{"formula": "gaseous Ga(NEt2)", "case": "name: (diethylamido)gallium", "xc": "binary-encounter-Bethe (BEB) theory on G0W0 levels//ωB97X-D3(BJ)", "remark": "not checked against measurements", "electron-impact ionization rate coefficient (Maxwellian electrons, kT = 2 eV) [m³/s]": 8.4e-16, "electron-impact ionization rate coefficient (Maxwellian electrons, kT = 3 eV) [m³/s]": 5.2e-15, "electron-impact ionization rate coefficient (Maxwellian electrons, kT = 5 eV) [m³/s]": 2.8e-14, "electron-impact ionization rate coefficient (Maxwellian electrons, kT = 10 eV) [m³/s]": 1.3e-13}
{"formula": "gaseous GeF4", "case": "name: germanium tetrafluoride", "xc": "binary-encounter-Bethe (BEB) theory on G0W0 levels//ωB97X-D3(BJ)", "remark": "not checked against measurements", "electron-impact ionization rate coefficient (Maxwellian electrons, kT = 2 eV) [m³/s]": 9.6e-18, "electron-impact ionization rate coefficient (Maxwellian electrons, kT = 3 eV) [m³/s]": 2.1e-16, "electron-impact ionization rate coefficient (Maxwellian electrons, kT = 5 eV) [m³/s]": 2.9e-15, "electron-impact ionization rate coefficient (Maxwellian electrons, kT = 10 eV) [m³/s]": 2.6e-14}
{"formula": "gaseous InEt2", "case": "name: diethylindium", "xc": "binary-encounter-Bethe (BEB) theory on G0W0 levels//ωB97X-D3(BJ)", "remark": "not checked against measurements", "electron-impact ionization rate coefficient (Maxwellian electrons, kT = 2 eV) [m³/s]": 1.1e-15, "electron-impact ionization rate coefficient (Maxwellian electrons, kT = 3 eV) [m³/s]": 6e-15, "electron-impact ionization rate coefficient (Maxwellian electrons, kT = 5 eV) [m³/s]": 3e-14, "electron-impact ionization rate coefficient (Maxwellian electrons, kT = 10 eV) [m³/s]": 1.4e-13}
{"formula": "gaseous Sb(NH2)", "case": "name: amidoantimony", "xc": "binary-encounter-Bethe (BEB) theory on G0W0 levels//ωB97X-D3(BJ)", "remark": "not checked against measurements; a ground state's spin is unsure", "electron-impact ionization rate coefficient (Maxwellian electrons, kT = 2 eV) [m³/s]": 8e-16, "electron-impact ionization rate coefficient (Maxwellian electrons, kT = 3 eV) [m³/s]": 4.4e-15, "electron-impact ionization rate coefficient (Maxwellian electrons, kT = 5 eV) [m³/s]": 2e-14, "electron-impact ionization rate coefficient (Maxwellian electrons, kT = 10 eV) [m³/s]": 7.7e-14}
{"formula": "gaseous Nb(NMe2)3", "case": "name: tris(dimethylamido)niobium", "xc": "binary-encounter-Bethe (BEB) theory on G0W0 levels//ωB97X-D3(BJ)", "remark": "not checked against measurements", "electron-impact ionization rate coefficient (Maxwellian electrons, kT = 2 eV) [m³/s]": 2.8e-15, "electron-impact ionization rate coefficient (Maxwellian electrons, kT = 3 eV) [m³/s]": 1.4e-14, "electron-impact ionization rate coefficient (Maxwellian electrons, kT = 5 eV) [m³/s]": 6.4e-14, "electron-impact ionization rate coefficient (Maxwellian electrons, kT = 10 eV) [m³/s]": 2.7e-13}
{"formula": "gaseous AlCl3(C2H4)", "case": "name: trichloro(ethylene)aluminium", "xc": "binary-encounter-Bethe (BEB) theory on G0W0 levels//ωB97X-D3(BJ)", "remark": "not checked against measurements", "electron-impact ionization rate coefficient (Maxwellian electrons, kT = 2 eV) [m³/s]": 3e-16, "electron-impact ionization rate coefficient (Maxwellian electrons, kT = 3 eV) [m³/s]": 3e-15, "electron-impact ionization rate coefficient (Maxwellian electrons, kT = 5 eV) [m³/s]": 2.3e-14, "electron-impact ionization rate coefficient (Maxwellian electrons, kT = 10 eV) [m³/s]": 1.3e-13}
{"formula": "gaseous P(NH2)3", "case": "name: triaminophosphine", "xc": "binary-encounter-Bethe (BEB) theory on G0W0 levels//ωB97X-D3(BJ)", "remark": "not checked against measurements", "electron-impact ionization rate coefficient (Maxwellian electrons, kT = 2 eV) [m³/s]": 5.4e-16, "electron-impact ionization rate coefficient (Maxwellian electrons, kT = 3 eV) [m³/s]": 3.5e-15, "electron-impact ionization rate coefficient (Maxwellian electrons, kT = 5 eV) [m³/s]": 1.9e-14, "electron-impact ionization rate coefficient (Maxwellian electrons, kT = 10 eV) [m³/s]": 9.1e-14}
{"formula": "gaseous SbO2Cl", "case": "name: chlorodioxoantimony", "xc": "binary-encounter-Bethe (BEB) theory on G0W0 levels//ωB97X-D3(BJ)", "remark": "not checked against measurements", "electron-impact ionization rate coefficient (Maxwellian electrons, kT = 2 eV) [m³/s]": 1.3e-16, "electron-impact ionization rate coefficient (Maxwellian electrons, kT = 3 eV) [m³/s]": 1.4e-15, "electron-impact ionization rate coefficient (Maxwellian electrons, kT = 5 eV) [m³/s]": 1.1e-14, "electron-impact ionization rate coefficient (Maxwellian electrons, kT = 10 eV) [m³/s]": 6.4e-14}
{"formula": "gaseous P(NCO)3", "case": "name: tris(isocyanato)phosphine", "xc": "binary-encounter-Bethe (BEB) theory on G0W0 levels//ωB97X-D3(BJ)", "remark": "not checked against measurements", "electron-impact ionization rate coefficient (Maxwellian electrons, kT = 2 eV) [m³/s]": 2.2e-16, "electron-impact ionization rate coefficient (Maxwellian electrons, kT = 3 eV) [m³/s]": 2e-15, "electron-impact ionization rate coefficient (Maxwellian electrons, kT = 5 eV) [m³/s]": 1.5e-14, "electron-impact ionization rate coefficient (Maxwellian electrons, kT = 10 eV) [m³/s]": 9.2e-14}
{"formula": "gaseous GaCl3(CO)", "case": "name: carbonyltrichlorogallium", "xc": "binary-encounter-Bethe (BEB) theory on G0W0 levels//ωB97X-D3(BJ)", "remark": "not checked against measurements", "electron-impact ionization rate coefficient (Maxwellian electrons, kT = 2 eV) [m³/s]": 2.3e-16, "electron-impact ionization rate coefficient (Maxwellian electrons, kT = 3 eV) [m³/s]": 2.4e-15, "electron-impact ionization rate coefficient (Maxwellian electrons, kT = 5 eV) [m³/s]": 1.8e-14, "electron-impact ionization rate coefficient (Maxwellian electrons, kT = 10 eV) [m³/s]": 1e-13}
{"formula": "gaseous FeH2(CO)4", "case": "name: tetracarbonyldihydridoiron", "xc": "binary-encounter-Bethe (BEB) theory on G0W0 levels//ωB97X-D3(BJ)", "remark": "not checked against measurements", "electron-impact ionization rate coefficient (Maxwellian electrons, kT = 2 eV) [m³/s]": 2.6e-16, "electron-impact ionization rate coefficient (Maxwellian electrons, kT = 3 eV) [m³/s]": 2.2e-15, "electron-impact ionization rate coefficient (Maxwellian electrons, kT = 5 eV) [m³/s]": 1.5e-14, "electron-impact ionization rate coefficient (Maxwellian electrons, kT = 10 eV) [m³/s]": 8.9e-14}
{"formula": "gaseous HfF3Cl", "case": "name: chlorotrifluorohafnium", "xc": "binary-encounter-Bethe (BEB) theory on G0W0 levels//ωB97X-D3(BJ)", "remark": "not checked against measurements", "electron-impact ionization rate coefficient (Maxwellian electrons, kT = 2 eV) [m³/s]": 6.8e-17, "electron-impact ionization rate coefficient (Maxwellian electrons, kT = 3 eV) [m³/s]": 8.8e-16, "electron-impact ionization rate coefficient (Maxwellian electrons, kT = 5 eV) [m³/s]": 8.1e-15, "electron-impact ionization rate coefficient (Maxwellian electrons, kT = 10 eV) [m³/s]": 5.3e-14}
{"formula": "gaseous Pd(CO)", "case": "name: carbonylpalladium", "xc": "binary-encounter-Bethe (BEB) theory on G0W0 levels//ωB97X-D3(BJ)", "remark": "not checked against measurements", "electron-impact ionization rate coefficient (Maxwellian electrons, kT = 2 eV) [m³/s]": 6.2e-16, "electron-impact ionization rate coefficient (Maxwellian electrons, kT = 3 eV) [m³/s]": 3.8e-15, "electron-impact ionization rate coefficient (Maxwellian electrons, kT = 5 eV) [m³/s]": 1.9e-14, "electron-impact ionization rate coefficient (Maxwellian electrons, kT = 10 eV) [m³/s]": 8.2e-14}
{"formula": "gaseous MoO2HCl", "case": "name: chlorohydridodioxomolybdenum", "xc": "binary-encounter-Bethe (BEB) theory on Hartree-Fock orbitals with an ωB97M-V threshold", "remark": "not checked against measurements", "electron-impact ionization rate coefficient (Maxwellian electrons, kT = 2 eV) [m³/s]": 6.6e-17, "electron-impact ionization rate coefficient (Maxwellian electrons, kT = 3 eV) [m³/s]": 8.6e-16, "electron-impact ionization rate coefficient (Maxwellian electrons, kT = 5 eV) [m³/s]": 7.8e-15}
{"formula": "gaseous Rh(Me-amd)(CO)2", "case": "name: dicarbonyl(N,N'-dimethylacetamidinato)rhodium", "xc": "binary-encounter-Bethe (BEB) theory on G0W0 levels//ωB97X-D3(BJ)", "remark": "not checked against measurements", "electron-impact ionization rate coefficient (Maxwellian electrons, kT = 2 eV) [m³/s]": 1.2e-15, "electron-impact ionization rate coefficient (Maxwellian electrons, kT = 3 eV) [m³/s]": 7.6e-15, "electron-impact ionization rate coefficient (Maxwellian electrons, kT = 5 eV) [m³/s]": 4.2e-14, "electron-impact ionization rate coefficient (Maxwellian electrons, kT = 10 eV) [m³/s]": 2e-13}
{"formula": "gaseous Hf(O)H2", "case": "name: dihydridooxohafnium", "xc": "binary-encounter-Bethe (BEB) theory on G0W0 levels//ωB97X-D3(BJ)", "remark": "not checked against measurements", "electron-impact ionization rate coefficient (Maxwellian electrons, kT = 2 eV) [m³/s]": 2.6e-16, "electron-impact ionization rate coefficient (Maxwellian electrons, kT = 3 eV) [m³/s]": 2.1e-15, "electron-impact ionization rate coefficient (Maxwellian electrons, kT = 5 eV) [m³/s]": 1.3e-14, "electron-impact ionization rate coefficient (Maxwellian electrons, kT = 10 eV) [m³/s]": 6.1e-14}
{"formula": "gaseous Se(NCO)2", "case": "name: bis(isocyanato)selenium", "xc": "binary-encounter-Bethe (BEB) theory on G0W0 levels//ωB97X-D3(BJ)", "remark": "not checked against measurements", "electron-impact ionization rate coefficient (Maxwellian electrons, kT = 2 eV) [m³/s]": 2.8e-16, "electron-impact ionization rate coefficient (Maxwellian electrons, kT = 3 eV) [m³/s]": 2.2e-15, "electron-impact ionization rate coefficient (Maxwellian electrons, kT = 5 eV) [m³/s]": 1.5e-14, "electron-impact ionization rate coefficient (Maxwellian electrons, kT = 10 eV) [m³/s]": 8e-14}
{"formula": "gaseous RuCl(CO)4", "case": "name: tetracarbonylchlororuthenium", "xc": "binary-encounter-Bethe (BEB) theory on G0W0 levels//ωB97X-D3(BJ)", "remark": "not checked against measurements", "electron-impact ionization rate coefficient (Maxwellian electrons, kT = 2 eV) [m³/s]": 6.2e-16, "electron-impact ionization rate coefficient (Maxwellian electrons, kT = 3 eV) [m³/s]": 4.4e-15, "electron-impact ionization rate coefficient (Maxwellian electrons, kT = 5 eV) [m³/s]": 2.7e-14, "electron-impact ionization rate coefficient (Maxwellian electrons, kT = 10 eV) [m³/s]": 1.4e-13}
{"formula": "gaseous LaBr2", "case": "name: lanthanum dibromide", "xc": "binary-encounter-Bethe (BEB) theory on G0W0 levels//ωB97X-D3(BJ)", "remark": "not checked against measurements", "electron-impact ionization rate coefficient (Maxwellian electrons, kT = 2 eV) [m³/s]": 2.1e-15, "electron-impact ionization rate coefficient (Maxwellian electrons, kT = 3 eV) [m³/s]": 1e-14, "electron-impact ionization rate coefficient (Maxwellian electrons, kT = 5 eV) [m³/s]": 4.3e-14, "electron-impact ionization rate coefficient (Maxwellian electrons, kT = 10 eV) [m³/s]": 1.6e-13}
{"formula": "gaseous SeOF2", "case": "name: difluorooxoselenium", "xc": "binary-encounter-Bethe (BEB) theory on G0W0 levels//ωB97X-D3(BJ)", "remark": "not checked against measurements", "electron-impact ionization rate coefficient (Maxwellian electrons, kT = 2 eV) [m³/s]": 3.8e-17, "electron-impact ionization rate coefficient (Maxwellian electrons, kT = 3 eV) [m³/s]": 5e-16, "electron-impact ionization rate coefficient (Maxwellian electrons, kT = 5 eV) [m³/s]": 4.8e-15, "electron-impact ionization rate coefficient (Maxwellian electrons, kT = 10 eV) [m³/s]": 3.3e-14}
{"formula": "gaseous WOCl", "case": "name: chlorooxotungsten", "xc": "binary-encounter-Bethe (BEB) theory on G0W0 levels//ωB97X-D3(BJ)", "remark": "not checked against measurements", "electron-impact ionization rate coefficient (Maxwellian electrons, kT = 2 eV) [m³/s]": 3.2e-16, "electron-impact ionization rate coefficient (Maxwellian electrons, kT = 3 eV) [m³/s]": 2.5e-15, "electron-impact ionization rate coefficient (Maxwellian electrons, kT = 5 eV) [m³/s]": 1.5e-14, "electron-impact ionization rate coefficient (Maxwellian electrons, kT = 10 eV) [m³/s]": 7.5e-14}
{"formula": "gaseous Se(OMe)2", "case": "name: dimethoxoselenium", "xc": "binary-encounter-Bethe (BEB) theory on G0W0 levels//ωB97X-D3(BJ)", "remark": "not checked against measurements", "electron-impact ionization rate coefficient (Maxwellian electrons, kT = 2 eV) [m³/s]": 4.3e-16, "electron-impact ionization rate coefficient (Maxwellian electrons, kT = 3 eV) [m³/s]": 3.1e-15, "electron-impact ionization rate coefficient (Maxwellian electrons, kT = 5 eV) [m³/s]": 1.8e-14, "electron-impact ionization rate coefficient (Maxwellian electrons, kT = 10 eV) [m³/s]": 9.3e-14}
{"formula": "gaseous LuMe", "case": "name: methyllutetium", "xc": "binary-encounter-Bethe (BEB) theory on G0W0 levels//ωB97X-D3(BJ)", "remark": "not checked against measurements", "electron-impact ionization rate coefficient (Maxwellian electrons, kT = 2 eV) [m³/s]": 1.7e-15, "electron-impact ionization rate coefficient (Maxwellian electrons, kT = 3 eV) [m³/s]": 7.2e-15, "electron-impact ionization rate coefficient (Maxwellian electrons, kT = 5 eV) [m³/s]": 2.7e-14, "electron-impact ionization rate coefficient (Maxwellian electrons, kT = 10 eV) [m³/s]": 9.3e-14}
{"formula": "gaseous IrF3", "case": "name: iridium trifluoride", "xc": "binary-encounter-Bethe (BEB) theory on G0W0 levels//ωB97X-D3(BJ)", "remark": "not checked against measurements", "electron-impact ionization rate coefficient (Maxwellian electrons, kT = 2 eV) [m³/s]": 1e-16, "electron-impact ionization rate coefficient (Maxwellian electrons, kT = 3 eV) [m³/s]": 1e-15, "electron-impact ionization rate coefficient (Maxwellian electrons, kT = 5 eV) [m³/s]": 8e-15, "electron-impact ionization rate coefficient (Maxwellian electrons, kT = 10 eV) [m³/s]": 4.9e-14}
{"formula": "gaseous TiCl4(NCMe)", "case": "name: (acetonitrile)tetrachlorotitanium", "xc": "binary-encounter-Bethe (BEB) theory on G0W0 levels//ωB97X-D3(BJ)", "remark": "not checked against measurements", "electron-impact ionization rate coefficient (Maxwellian electrons, kT = 2 eV) [m³/s]": 5e-16, "electron-impact ionization rate coefficient (Maxwellian electrons, kT = 3 eV) [m³/s]": 4.7e-15, "electron-impact ionization rate coefficient (Maxwellian electrons, kT = 5 eV) [m³/s]": 3.2e-14, "electron-impact ionization rate coefficient (Maxwellian electrons, kT = 10 eV) [m³/s]": 1.7e-13}
{"formula": "gaseous Ti(OtBu)3", "case": "name: tris(tert-butoxo)titanium", "xc": "binary-encounter-Bethe (BEB) theory on G0W0 levels//ωB97X-D3(BJ)", "remark": "not checked against measurements", "electron-impact ionization rate coefficient (Maxwellian electrons, kT = 2 eV) [m³/s]": 1e-15, "electron-impact ionization rate coefficient (Maxwellian electrons, kT = 3 eV) [m³/s]": 8.3e-15, "electron-impact ionization rate coefficient (Maxwellian electrons, kT = 5 eV) [m³/s]": 5.5e-14, "electron-impact ionization rate coefficient (Maxwellian electrons, kT = 10 eV) [m³/s]": 3e-13}
{"formula": "gaseous TiH(vinyl)3", "case": "name: hydridotrivinyltitanium", "xc": "binary-encounter-Bethe (BEB) theory on Hartree-Fock orbitals with an ωB97M-V threshold", "remark": "not checked against measurements", "electron-impact ionization rate coefficient (Maxwellian electrons, kT = 2 eV) [m³/s]": 6.5e-16, "electron-impact ionization rate coefficient (Maxwellian electrons, kT = 3 eV) [m³/s]": 4.9e-15, "electron-impact ionization rate coefficient (Maxwellian electrons, kT = 5 eV) [m³/s]": 2.9e-14, "electron-impact ionization rate coefficient (Maxwellian electrons, kT = 10 eV) [m³/s]": 1.4e-13}
{"formula": "gaseous MoCl4(thf)2", "case": "name: tetrachlorobis(tetrahydrofuran)molybdenum", "xc": "binary-encounter-Bethe (BEB) theory on G0W0 levels//ωB97X-D3(BJ)", "remark": "not checked against measurements", "electron-impact ionization rate coefficient (Maxwellian electrons, kT = 2 eV) [m³/s]": 1.5e-15, "electron-impact ionization rate coefficient (Maxwellian electrons, kT = 3 eV) [m³/s]": 1.1e-14, "electron-impact ionization rate coefficient (Maxwellian electrons, kT = 5 eV) [m³/s]": 6.9e-14, "electron-impact ionization rate coefficient (Maxwellian electrons, kT = 10 eV) [m³/s]": 3.4e-13}
{"formula": "gaseous Mo(PhEt)", "case": "name: (ethylbenzene)molybdenum", "xc": "binary-encounter-Bethe (BEB) theory on G0W0 levels//ωB97X-D3(BJ)", "remark": "not checked against measurements", "electron-impact ionization rate coefficient (Maxwellian electrons, kT = 2 eV) [m³/s]": 4.8e-15, "electron-impact ionization rate coefficient (Maxwellian electrons, kT = 3 eV) [m³/s]": 2e-14, "electron-impact ionization rate coefficient (Maxwellian electrons, kT = 5 eV) [m³/s]": 7.7e-14, "electron-impact ionization rate coefficient (Maxwellian electrons, kT = 10 eV) [m³/s]": 2.8e-13}
{"formula": "gaseous BMeF", "case": "name: fluoro(methyl)boron", "xc": "binary-encounter-Bethe (BEB) theory on G0W0 levels//ωB97X-D3(BJ)", "remark": "not checked against measurements", "electron-impact ionization rate coefficient (Maxwellian electrons, kT = 2 eV) [m³/s]": 1.7e-16, "electron-impact ionization rate coefficient (Maxwellian electrons, kT = 3 eV) [m³/s]": 1.1e-15, "electron-impact ionization rate coefficient (Maxwellian electrons, kT = 5 eV) [m³/s]": 6.9e-15, "electron-impact ionization rate coefficient (Maxwellian electrons, kT = 10 eV) [m³/s]": 3.7e-14}
{"formula": "gaseous CdF", "case": "name: cadmium monofluoride", "xc": "binary-encounter-Bethe (BEB) theory on G0W0 levels//ωB97X-D3(BJ)", "remark": "not checked against measurements", "electron-impact ionization rate coefficient (Maxwellian electrons, kT = 2 eV) [m³/s]": 1.8e-16, "electron-impact ionization rate coefficient (Maxwellian electrons, kT = 3 eV) [m³/s]": 1.3e-15, "electron-impact ionization rate coefficient (Maxwellian electrons, kT = 5 eV) [m³/s]": 7.5e-15, "electron-impact ionization rate coefficient (Maxwellian electrons, kT = 10 eV) [m³/s]": 3.8e-14}
{"formula": "gaseous SiF(NH2)", "case": "name: amidofluorosilicon", "xc": "binary-encounter-Bethe (BEB) theory on G0W0 levels//ωB97X-D3(BJ)", "remark": "not checked against measurements", "electron-impact ionization rate coefficient (Maxwellian electrons, kT = 2 eV) [m³/s]": 2e-16, "electron-impact ionization rate coefficient (Maxwellian electrons, kT = 3 eV) [m³/s]": 1.5e-15, "electron-impact ionization rate coefficient (Maxwellian electrons, kT = 5 eV) [m³/s]": 9.4e-15, "electron-impact ionization rate coefficient (Maxwellian electrons, kT = 10 eV) [m³/s]": 4.7e-14}